Computed values

θ-Al2O3 in C2/m, Hf on Al's site next to interstitial H, charge -1, spin 1/2, on the Al site with 6 O at a mean 1.93 Å, about Cs symmetry | DD-PBE0 on HSE06 geometries | integrated spin density summed over all Al sites: 0.24 electrons | integrated spin density summed over all H sites: 0.11 electrons | integrated spin density summed over all Hf sites: 0.36 electrons | integrated spin density summed over all O sites: 0.29 electrons